4H-SiC in P63mc, Ga on Si's site next to Si on C's site, 4H polytype, charge 0, spin 1/2, on the hexagonal site of Si and the quasi-cubic site of C, about Cs symmetry, nucleus: C with 4 Si at 1.87 to 1.89 Å, 3.1 Å from the atom with the most spin
functional: HSE
principal ¹³C hyperfine value (smallest in size): 5.26 MHz
principal ¹³C hyperfine value (middle in size): 5.48 MHz
principal ¹³C hyperfine value (largest in size): 13.8 MHz
core-polarization part of the isotropic ¹³C hyperfine coupling: -2.91 MHz

C (carbon) in Fd-3m, substitutional Be adjacent to substitutional O, charge +1, spin 1/2, about Cs symmetry, nucleus: C with 4 C at 1.53 to 1.55 Å, 4.02 Å from the atom with the most spin, mean of 2 alike
functional: HSE
principal ¹³C hyperfine value (smallest in size): 3.22 MHz
principal ¹³C hyperfine value (middle in size): 3.37 MHz
principal ¹³C hyperfine value (largest in size): 14.0 MHz
core-polarization part of the isotropic ¹³C hyperfine coupling: -3.39 MHz